Calculated properties

We ran DFT (LDA) on triclinic intermetallic RuCo3NiAg3 (P1, No. 1) (ordered, space group P1, 43% unlike pairs) and found that its magnetic moment is 0.73 μB/atom.

When orthorhombic intermetallic LaZnGa (Imm2, No. 44) is calculated with DFT (r2SCAN), the lattice constant a is 4.626 Å, the lattice constant b is 7.686 Å, the lattice constant c is 7.595 Å, the density is 6.740 g/cm³, the mean distance to the nearest neighbour is 2.787 Å and the shortest distance from Ga to another atom is 2.617 Å.